Compound & Space group & Theory & Result \\
\hline
rhombohedral Sr$_{2}$NiP & R3m, No. 160 & r2SCAN+rVV10 & Ni-site V$_{zz}$ 6.73 ×10²¹ V/m²; nickel electric field gradient (EFG) asymmetry parameter 0.00; Ni NQCC (absolute value) 26.4 MHz; highest Ni NQR frequency 13.2 MHz; P-site V$_{zz}$ -1.17 ×10²¹ V/m²; phosphorus electric field gradient (EFG) asymmetry parameter 0.00 \\
monoclinic C$_{14}$H$_{12}$BrNO & P2$_{1}$, No. 4 & r2SCAN+rVV10 & O-site V$_{zz}$ 17.4 ×10²¹ V/m²; oxygen electric field gradient (EFG) asymmetry parameter 0.67; O NQCC (absolute value) 10.8 MHz; highest O NQR frequency 3.01 MHz; N-site V$_{zz}$ -7.83 ×10²¹ V/m²; nitrogen electric field gradient (EFG) asymmetry parameter 0.13 \\
monoclinic Y$_{4}$Ag$_{2}$In$_{5}$ & P2/m, No. 10 & DFT-r2SCAN & Ag-site V$_{zz}$ 10.7 ×10²¹ V/m²; silver electric field gradient (EFG) asymmetry parameter 0.53 \\
monoclinic Rb$_{3}$Y$_{2}$PuO$_{6}$ & C2/m, No. 12 & r2SCAN+U & Y-site V$_{zz}$ 8.44 ×10²¹ V/m²; yttrium electric field gradient (EFG) asymmetry parameter 0.04 \\
monoclinic TlTaOBr$_{2}$Cl$_{2}$ & C2, No. 5 & r2SCAN+rVV10 & Tl-site V$_{zz}$ -3.94 ×10²¹ V/m²; thallium electric field gradient (EFG) asymmetry parameter 0.16; Ta-site V$_{zz}$ -57.1 ×10²¹ V/m²; tantalum electric field gradient (EFG) asymmetry parameter 0.30; Ta NQCC (absolute value) 4379 MHz; highest Ta NQR frequency 930 MHz \\
Fe3NiP8 & P2/m & DFT-r2SCAN & Ni-site V$_{zz}$ 2.08 ×10²¹ V/m²; nickel electric field gradient (EFG) asymmetry parameter 0.61; Ni NQCC (absolute value) 8.16 MHz; highest Ni NQR frequency 4.33 MHz \\
Ag2MgGeSe4 & I-4 & r2SCAN+rVV10 & Mg-site V$_{zz}$ -0.195 ×10²¹ V/m²; magnesium electric field gradient (EFG) asymmetry parameter 0.00; Mg NQCC (absolute value) 0.936 MHz; highest Mg NQR frequency 0.281 MHz; Ge-site V$_{zz}$ -0.079 ×10²¹ V/m²; germanium electric field gradient (EFG) asymmetry parameter 0.00 \\
triclinic LiLa$_{2}$VO$_{6}$ & P$\bar{1}$, No. 2 & DFT-r2SCAN & Li-site V$_{zz}$ 0.151 ×10²¹ V/m²; lithium electric field gradient (EFG) asymmetry parameter 0.62; Li NQCC (absolute value) 0.146 MHz; highest Li NQR frequency 0.078 MHz; V-site V$_{zz}$ 4.13 ×10²¹ V/m²; vanadium electric field gradient (EFG) asymmetry parameter 0.39 \\
orthorhombic Cu$_{2}$GeTe$_{2}$S & Imm2, No. 44 & DFT-r2SCAN & Cu-site V$_{zz}$ -2.63 ×10²¹ V/m²; copper electric field gradient (EFG) asymmetry parameter 0.33; Cu NQCC (absolute value) 14.0 MHz; highest Cu NQR frequency 7.13 MHz; Ge-site V$_{zz}$ 6.80 ×10²¹ V/m²; germanium electric field gradient (EFG) asymmetry parameter 0.99 \\
trigonal Rb$_{2}$Y$_{2}$SeS$_{3}$ & P3m1, No. 156 & r2SCAN+rVV10 & Se-site V$_{zz}$ 1.14 ×10²¹ V/m²; selenium electric field gradient (EFG) asymmetry parameter 0.00 \\
tetragonal Zr$_{2}$CrNiIr$_{2}$Al$_{2}$ & P$\bar{4}$m2, No. 115 & DFT-r2SCAN & Al-site V$_{zz}$ -0.68 ×10²¹ V/m²; aluminum electric field gradient (EFG) asymmetry parameter 0.58; Al NQCC (absolute value) 2.42 MHz; highest Al NQR frequency 0.686 MHz \\
tetragonal Y$_{2}$Ni$_{4}$RhSi$_{3}$ & P$\bar{4}$m2, No. 115 & DFT-r2SCAN & Y-site V$_{zz}$ 1.73 ×10²¹ V/m²; yttrium electric field gradient (EFG) asymmetry parameter 0.79; Rh-site V$_{zz}$ -0.97 ×10²¹ V/m²; rhodium electric field gradient (EFG) asymmetry parameter 0.00 \\